Computed values

The (011) surface of CrFeCoGe (space group Imm2) (ending in Ge over Fe) was studied in r2SCAN meta-GGA, where its workfunction equals 5.1 eV.
Within r2SCAN meta-GGA, the (001) face of tetragonal Co3ZnGa2 (space group P4/mmm) (top layer half a layer of Zn, then Co) is found to have a workfunction of 4.0 eV.
Within r2SCAN meta-GGA, the (10-11) face of hexagonal Y10RhAl3 (space group P63/mmc) (top layer Y, then 2 Al) is found to have a workfunction of 3.2 eV.
The (11-20) face of hexagonal Ti3Fe2Ga3 (space group P-62m) (top layer 2 Ti, then Ga) was studied in r2SCAN meta-GGA, where its workfunction equals 3.8 eV.
Within r2SCAN meta-GGA, the (11-20) face of trigonal Ba2Mg12Sn7 (space group P-3) (top layer Sn, then Mg) is found to have a workfunction of 2.9 eV.
The (001) face of tetragonal Sc5ZrNi4 (space group P4/mmm) (top layer Zr, then Sc) was studied in r2SCAN meta-GGA, where its workfunction equals 4.0 eV.
Within r2SCAN meta-GGA, the (001) face of orthorhombic Y2Ni2Au (space group Cmmm) (top layer half a layer of Y, then Ni2Au) is found to have a workfunction of 3.1 eV.
The (100) face of AuBe5-type LuCu5 (top layer 2 Cu, then Lu) was studied in r2SCAN meta-GGA, where its workfunction equals 4.3 eV.
The (100) surface of Ni12P5 (space group I4/m) (ending in Ni over P) was studied in r2SCAN meta-GGA, where its workfunction equals 4.8 eV.
The (10-10) face of hexagonal NdPt2B (space group P6222) (top layer half a layer of NdB, then 2 Pt) was studied in r2SCAN meta-GGA, where its workfunction equals 3.8 eV.
Within r2SCAN meta-GGA, the (101) face of tetragonal UMn2Ge2 (space group I4/mmm) (top layer Mn, then Ge) is found to have a workfunction of 4.7 eV.
Within r2SCAN meta-GGA, the (101) surface of Ba2PdGa10 (space group I4/mmm) (ending in Ba over Ga and Ga) is found to have a workfunction of 3.0 eV.
The (100) face of orthorhombic InP4N7 (space group Pmn21) (top layer InN, then P) was studied in r2SCAN meta-GGA, where its workfunction equals 4.7 eV.
The (100) face of cubic NbFe4Ru (space group F-43m) (top layer 2 Fe, then Ru) was studied in r2SCAN meta-GGA, where its workfunction equals 3.9 eV.
Within r2SCAN meta-GGA, the (001) face of orthorhombic La2NiRhGe4 (space group Amm2) (top layer half a layer of Ge, then La) is found to have a workfunction of 3.8 eV.
The (01-11) face of trigonal Mg3Ta6O11 (space group P-3m1) (top layer Ta4O5, then Mg) was studied in r2SCAN meta-GGA, where its workfunction equals 2.8 eV.
The (10-10) face of hexagonal YNiSn (space group P-62m) (top layer Sn, then Ni) was studied in r2SCAN meta-GGA, where its workfunction equals 4.6 eV.
The (001) surface of La2Pt3CuSi4 (space group P-4m2) (ending in Pt over 2 Si) was studied in r2SCAN meta-GGA, where its workfunction equals 4.9 eV.
Within r2SCAN meta-GGA, the (013) face of orthorhombic CaLa3O4Se3 (space group Amm2) (top layer O, then O and Se) is found to have a workfunction of 4.2 eV.
The (010) face of orthorhombic Zr3AlC (space group Cmcm) (top layer half a layer of Al, then 2 Zr) was studied in r2SCAN meta-GGA, where its workfunction equals 3.8 eV.
Within r2SCAN meta-GGA, the (110) surface of GdFe4Al8 (space group I4/mmm) (ending in 2 Fe over 2 Al) is found to have a workfunction of 4.0 eV.
Within r2SCAN meta-GGA, the (111) face of cubic HfRhCuSn (space group F-43m) (top layer half a layer of Sn, then Cu) is found to have a workfunction of 4.9 eV.
The (101) surface of CaLaSn (space group I4/mmm) (ending in La over Sn) was studied in r2SCAN meta-GGA, where its workfunction equals 2.4 eV.
Within r2SCAN meta-GGA, the (110) face of cubic Nb3Cr3N (space group Fd-3m) (top layer Cr, then Nb2Cr3N) is found to have a workfunction of 3.6 eV.